Task: estimate the r²SCAN result for orthorhombic LuScNi2Sn in No. 59.
Answer: computed VBM–CBM gap 0.00 eV

Q: What does r2SCAN+rVV10 give for orthorhombic PdGeS in No. 31?
A: The computed VBM–CBM gap is 0.00 eV.

Q: What does LAK give for rhombohedral K3Li3P2 in No. 166?
A: The computed VBM–CBM gap is 1.97 eV.

Q: What does r²SCAN give for tetragonal LaSbTe in No. 129?
A: The computed VBM–CBM gap is 0.00 eV.

Task: estimate the r²SCAN result for Li9Mn4Ti3O16 in R3.
Answer: computed VBM–CBM gap 0.14 eV

Q: What does GW (G0W0 from r2SCAN) give for zinc-blende LiBr (start: r²SCAN)?
A: The computed VBM–CBM gap is 7.99 eV.
In the lab, LiBr (Fm-3m) shows a band gap of 7.9 eV.

Q: What does r2SCAN+rVV10 give for monoclinic PdCl2 in No. 12 (non-spin-polarized)?
A: The computed VBM–CBM gap is 0.79 eV.

Q: What does HSE give for Li2Se in F-43m?
A: The computed VBM–CBM gap is 4.11 eV.